Calculated properties

Formula & System & Functional & Remark & Result \\
\hline
the reaction CH3C* → CH3* + C* on Si-terminated IrSi(011) (axes b < a < c) & - & rev-vdW-DF2 & this method missed its lab check & transition-state energy relative to the adsorbed reactant 2.13 eV \\
loss of a C atom from CH$_2$C* to the Co(0001) surface, leaving CH$_2$* + C* & - & rev-vdW-DF2 & this method missed its lab check & transition-state energy relative to the adsorbed reactant 1.45 eV \\
reaction Rh(acac)(CO)2* → Rh(CH3C(O)CHC(CH2)O)(CO)2* + H* on Rh(111) precovered with 6.4 CH3 per nm² & 1.57 nm² cell, acac: acetylacetonate & optB88-vdW//rev-vdW-DF2 & the same calculation in rev-vdW-DF2 missed its lab check on clean surfaces' barriers; the barrier may be too high, as the path starts above the reactants' lowest state & transition-state energy relative to the adsorbed reactant 1.46 eV; transition-state energy referenced to the vapor-phase reactant -1.34 eV; ΔE$_{TS}$ relative to the clean surface (gas-phase reference for both) 1.50 eV \\
elementary step *Al(N(CH$_3$)$_2$)2 → *Al(N(CH$_3$)$_2$) + *N(CH$_3$)$_2$ over the Al–Ir-terminated IrAl (110) facet & - & r2SCAN+rVV10//rev-vdW-DF2 & the same calculation in rev-vdW-DF2 missed its lab check & transition-state energy relative to the adsorbed reactant 0.93 eV \\
H-transfer step from adsorbed CH$_3$CH$_2$C(O)CCCHCHCH to the Mo(321) surface, CH$_3$CH$_2$C(O)CCCHCHCH* → CH$_3$CH$_2$C(O)CCCHCHC* + H* & - & RPBE//rev-vdW-DF2 & - & transition-state energy relative to the adsorbed reactant 0.54 eV \\
CO$_2$* decomposition to CO* + O* over Mo/N-terminated β-Mo$_2$N(001) & - & RPBE//rev-vdW-DF2 & the barrier may be too low, as DFT didn't follow the whole path & transition-state energy relative to the adsorbed reactant 0.64 eV; transition-state energy referenced to the vapor-phase reactant -0.31 eV \\
splitting of SiI$_3$CH$_2$CHCH$_2$* into CH$_2$CHCH$_2$* and SiI$_3$* on the NiSi$_2$(111) surface with silicon as the outermost layer & - & optB88-vdW//rev-vdW-DF2 & the same calculation in rev-vdW-DF2 missed its lab check; only an estimate, as no saddle converged & transition-state energy relative to the adsorbed reactant 1.06 eV; transition-state energy referenced to the vapor-phase reactant -0.36 eV \\
the reaction CH3CH2I* → CH2CH2I* + H* on Ru(0001) precovered with 5.9 CH3 per nm² & 1.02 nm² cell & RPBE//rev-vdW-DF2 & the saddle is mainly another motion than the bond's breaking; further bonds break past the saddle; the top lies below the separated reactants or products & transition-state energy relative to the adsorbed reactant 0.28 eV \\
Br atom transfer from adsorbed SiH$_3$Br to the Si-terminated (112) surface of tetragonal MoSi$_2$, leaving SiH$_3$* & - & r2SCAN+rVV10//rev-vdW-DF2 & the same calculation in rev-vdW-DF2 missed its lab check & transition-state energy relative to the adsorbed reactant 0.31 eV; transition-state energy referenced to the vapor-phase reactant -0.10 eV \\
dissociation of adsorbed CH$_3$CHCH into adsorbed CH$_3$CCH and adsorbed H on the Ru/Si-terminated (110) surface of CsCl-type RuSi & - & rev-vdW-DF2 & this method missed its lab check & transition-state energy relative to the adsorbed reactant 0.81 eV \\
reaction chd* → cyclo[CH2CHCHCHCHCH]* + H* on Al-terminated Al3Ti(110) & chd: 1,3-cyclohexadiene & rev-vdW-DF2 & this method missed its lab check & transition-state energy relative to the adsorbed reactant 0.88 eV; transition-state energy referenced to the vapor-phase reactant 0.09 eV \\
the reaction Ir(C2H4)2(Cp)* → Ir(C2H4)(Cp)* + C2H4* on Ir(211) & - & optB88-vdW//rev-vdW-DF2 & the same calculation in rev-vdW-DF2 missed its lab check; it probably has a faster way to split & transition-state energy relative to the adsorbed reactant 0.39 eV; transition-state energy referenced to the vapor-phase reactant -3.12 eV \\
surface reaction SiF$_3$I* → SiF$_3$* + I* on the Ni-terminated δ-Ni$_2$Si(100) surface (axes b < a < c) & - & RPBE//rev-vdW-DF2 & DFT didn't follow the whole path & transition-state energy relative to the adsorbed reactant 0.43 eV; transition-state energy referenced to the vapor-phase reactant 0.34 eV \\
the reaction SiH2OC(CH3)(CHC(CH3)(O))* → SiHOC(CH3)(CHC(CH3)(O))* + H* on Ni/Si-terminated NiSi(111) & - & optB88-vdW//rev-vdW-DF2 & the same calculation in rev-vdW-DF2 missed its lab check; the barrier may be too low, as DFT didn't follow the whole path & transition-state energy relative to the adsorbed reactant 0.58 eV \\
elementary step SiI* → I* + Si* on the Si-terminated TaSi$_2$(10$\bar{1}$2) slab & - & rev-vdW-DF2 & this method missed its lab check; the saddle is mainly another motion than the bond's breaking & transition-state energy relative to the adsorbed reactant 0.45 eV \\
the reaction MoCl5* → MoCl4* + Cl* on Si-terminated Mo5Si3(110) & - & RPBE//rev-vdW-DF2 & it probably has a faster way to split & transition-state energy relative to the adsorbed reactant 0.08 eV; transition-state energy referenced to the vapor-phase reactant -1.86 eV \\
the reaction Al(N(CH3)2)2Cl* → Al(N(CH3)2)Cl* + N(CH3)2* on Al-terminated γ-TiAl(110) & - & RPBE//rev-vdW-DF2 & - & transition-state energy relative to the adsorbed reactant 0.82 eV; transition-state energy referenced to the vapor-phase reactant -0.59 eV \\
CH$_3$CH$_2$C_ads → CH$_3$CHC_ads + H_ads on aluminum-terminated theta-phase CuAl$_2$(001) & - & r2SCAN+rVV10//rev-vdW-DF2 & the same calculation in rev-vdW-DF2 missed its lab check; the surface itself rearranges & transition-state energy relative to the adsorbed reactant 1.24 eV \\
the reaction CuO(dmap)* → CuO* + dmap* on Cu(111) & dmap: 1-dimethylamino-2-propoxide & r2SCAN+rVV10//rev-vdW-DF2 & the same calculation in rev-vdW-DF2 missed its lab check & transition-state energy relative to the adsorbed reactant 0.95 eV \\
Ti(NH$_3$)Br$_4$* dissociation into TiBr$_4$* and NH$_3$* on the N/Ti-terminated TiN(100) surface & - & RPBE//rev-vdW-DF2 & only an estimate, as no saddle converged & transition-state energy relative to the adsorbed reactant 0.53 eV \\
surface reaction CH$_3$CCHC(CH$_3$)O_ads → CH$_3$CCHCCH$_3$_ads + O_ads on NiAl(110), Al/Ni termination & - & r2SCAN+rVV10//rev-vdW-DF2 & the same calculation in rev-vdW-DF2 missed its lab check & transition-state energy relative to the adsorbed reactant 0.35 eV \\
Si$_2$H$_6$* dissociation to 2 SiH$_3$* on the Si termination of Mo$_3$Si(110) & - & rev-vdW-DF2 & this method missed its lab check; an adsorbate has partly split; an earlier saddle may be higher & transition-state energy relative to the adsorbed reactant 0.10 eV \\
the reaction SiH2F* → SiH2* + F* on Si-terminated tetragonal WSi2(112) & - & optB88-vdW//rev-vdW-DF2 & the same calculation in rev-vdW-DF2 missed its lab check & transition-state energy relative to the adsorbed reactant 0.75 eV \\
ligand-loss step Al(N(CH$_3$)$_2$)3Cl(ad) → Al(N(CH$_3$)$_2$)2Cl(ad) + N(CH$_3$)$_2$(ad) on the Al/Rh-terminated RhAl(110) slab & - & rev-vdW-DF2 & this method missed its lab check; the barrier may be too low, as DFT didn't follow the whole path & transition-state energy relative to the adsorbed reactant 0.71 eV \\
surface reaction SiCl$_3$I_ads → SiCl$_3$_ads + I_ads on CoSi(100), Co/Si termination & - & RPBE//rev-vdW-DF2 & the reactant is unbound in this method, so this means little & transition-state energy relative to the adsorbed reactant 0.18 eV \\
the reaction CHCN* → CH* + CN* on Al-terminated RuAl(100) & - & RPBE//rev-vdW-DF2 & - & transition-state energy relative to the adsorbed reactant 2.21 eV \\
formation of 2 CH* from adsorbed C$_2$H$_2$ on the Si-terminated (011) facet of PtSi (axis lengths c > a > b) & - & RPBE//rev-vdW-DF2 & the surface itself rearranges & transition-state energy relative to the adsorbed reactant 2.98 eV; transition-state energy referenced to the vapor-phase reactant 1.11 eV \\
decomposition of adsorbed Ta(CH$_3$CH(CH$_2$)CH$_3$)Br$_4$ to adsorbed Ta(CH$_3$C(CH$_2$)CH$_3$)Br$_4$ and an adsorbed hydrogen atom on the aluminum-terminated (110) surface of Al$_3$Ta & - & RPBE//rev-vdW-DF2 & the barrier may be too low, as DFT didn't follow the whole path & transition-state energy relative to the adsorbed reactant 1.96 eV \\
surface reaction CH$_3$N(CH$_2$)CH$_2$CH$_2$N(CH$_3$)CH$_3$_ads → CH$_3$N(CH)CH$_2$CH$_2$N(CH$_3$)CH$_3$_ads + H_ads on CoAl(110), Al/Co termination & - & rev-vdW-DF2 & this method missed its lab check & transition-state energy relative to the adsorbed reactant 0.24 eV \\
F-transfer step from adsorbed AlHF$_2$ to the W(110) surface, AlHF$_2$* → AlHF* + F* & - & rev-vdW-DF2 & this method missed its lab check & transition-state energy relative to the adsorbed reactant 0.54 eV; transition-state energy referenced to the vapor-phase reactant -1.95 eV \\